Computed values

compound, system, method, remark, result
non-crystalline In-Zn oxide of metal composition In:Zn = 1:3, "Zn atom (bonded to 4 O; 3.31 Å from the defect) at interstitial H (charge -1; as H on metal; nearest metals Zn at 1.7 Å, Zn at 1.8 Å, Zn at 2.5 Å, Zn at 2.6 Å and Zn at 3.0 Å)", r²SCAN, "not checked against measurements; a learned potential made the glass; usually not the lowest form at this charge; includes a lasting rearrangement of the glass; without the cell's charged background, about 0.2 eV higher per unit of positive charge; with the core hole its sign may differ", initial-state Zn 1s binding energy relative to the average for zinc in the defect-free film -0.23 eV; initial-state Zn 1s core-level binding energy shift relative to the same atom in the defect-free structure 0.15 eV
reduced-density amorphous InGaZnO₄ (ρ = 5.24 g cm⁻³), "Zn atom (bonded to 4 O; 2.52 Å from the defect) at interstitial H (charge -1; as a hydroxyl; nearest metals Ga at 2.4 Å, Zn at 2.5 Å, Ga at 3.1 Å, Ga at 3.6 Å and Zn at 3.6 Å)", r²SCAN, "not checked against measurements; a learned potential made the glass; it may ionize in a larger cell; metals trap two of the electrons, and in HSE06 such forms are almost never as stable as charge +1; includes a lasting rearrangement of the glass; without the cell's charged background, about 0.2 eV higher per unit of positive charge; with the core hole its sign may differ", initial-state Zn 1s binding energy relative to the average for zinc in the defect-free film -0.19 eV; initial-state Zn 1s core-level binding energy shift relative to the same atom in the defect-free structure 0.03 eV
"amorphous mixed oxide of indium, gallium and zinc in the atomic proportions 1:1:4", "Zn atom (bonded to 4 O; 3.86 Å from the defect) at an O vacancy (charge 0; the missing O was bonded to 4 Zn; nearest metals Zn at 1.7 Å, Zn at 1.8 Å, Zn at 2.0 Å, Zn at 2.1 Å and Zn at 2.8 Å)", r²SCAN, not checked against measurements; a learned potential made the glass; with the core hole its sign may differ, initial-state Zn 1s binding energy relative to the average for zinc in the defect-free film 0.29 eV; initial-state Zn 1s core-level binding energy shift relative to the same atom in the defect-free structure 0.01 eV
amorphous In-Ga-Zn oxide (In:Ga:Zn = 2:1:2), "Zn atom (neighbours O at 1.94, 2.06 and 2.12 Å; H at 1.54 Å; nearest metal Zn at 2.95 Å; 1.54 Å from the defect) at interstitial H (charge -1; as H on metal; nearest metals Zn at 1.5 Å, Zn at 1.9 Å, Zn at 2.3 Å, In at 2.7 Å and Zn at 3.3 Å)", r²SCAN, "not checked against measurements; a learned potential made the glass; usually not the lowest form at this charge; includes a lasting rearrangement of the glass; without the cell's charged background, about 0.2 eV higher per unit of positive charge; with the core hole its sign may differ", initial-state Zn 1s binding energy relative to the average for zinc in the defect-free film 0.52 eV; initial-state Zn 1s core-level binding energy shift relative to the same atom in the defect-free structure 0.01 eV
amorphous In-Zn oxide (In:Zn = 1:5), "Zn atom (bonded to 4 O; 3.63 Å from the defect) at interstitial H (charge -1; as a hydroxyl; nearest metals Zn at 2.4 Å, Zn at 2.5 Å, In at 2.6 Å, Zn at 2.7 Å and In at 2.9 Å)", r²SCAN, "not checked against measurements; a learned potential made the glass; it may ionize in a larger cell; metals trap two of the electrons, and in HSE06 such forms are almost never as stable as charge +1; without the cell's charged background, about 0.2 eV higher per unit of positive charge; with the core hole its sign may differ", initial-state Zn 1s binding energy relative to the average for zinc in the defect-free film -0.30 eV; initial-state Zn 1s core-level binding energy shift relative to the same atom in the defect-free structure 0.08 eV
"amorphous mixed oxide of indium, gallium and zinc in the atomic proportions 2:1:1", "Zn atom (bonded to 4 O; 3.88 Å from the defect) at an O vacancy holding one H (charge -1; as H on metal; the missing O was bonded to 2 In and 1 Ga; nearest metals Ga at 1.5 Å, In at 1.7 Å, In at 2.3 Å, Ga at 3.8 Å and In at 3.9 Å)", r²SCAN, "not checked against measurements; a learned potential made the glass; metals trap two of the electrons, and in HSE06 such forms are almost never as stable as charge +1; without the cell's charged background, about 0.2 eV higher per unit of positive charge; with the core hole its sign may differ", initial-state Zn 1s binding energy relative to the average for zinc in the defect-free film 0.01 eV; initial-state Zn 1s core-level binding energy shift relative to the same atom in the defect-free structure -0.12 eV
"amorphous mixed oxide of indium, gallium and zinc in the atomic proportions 5:1:6", "Zn atom (bonded to 4 O; 3.77 Å from the defect) at interstitial H (charge -1; as H on metal; nearest metals Zn at 1.7 Å, Zn at 1.8 Å, Zn at 2.7 Å, Zn at 3.1 Å and Zn at 3.2 Å)", r²SCAN, "not checked against measurements; a learned potential made the glass; usually not the lowest form at this charge; without the cell's charged background, about 0.2 eV higher per unit of positive charge; with the core hole its sign may differ", initial-state Zn 1s binding energy relative to the average for zinc in the defect-free film -0.25 eV; initial-state Zn 1s core-level binding energy shift relative to the same atom in the defect-free structure -0.02 eV
amorphous In-Ga-Zn oxide (In:Ga:Zn = 10:1:1), "Zn atom (neighbours O at 1.89, 1.96, 1.97 and 1.98 Å; nearest metal In at 2.91 Å), defect-free, quenched sample 3", r²SCAN, not checked against measurements; a learned potential made the glass, initial-state Zn 1s binding energy relative to the average for zinc in the defect-free film -0.01 eV